Computed values

Formula; Symmetry; Method; Theoretical lowest direct bandgap [eV]; Theoretical Eg^SOC [eV]; Theoretical Eg^dir (with SOC) [eV]
RbScSnI6 (rubidium scandium tin iodide); P312, no. 149; HSE06; 2.97; 2.73; 2.78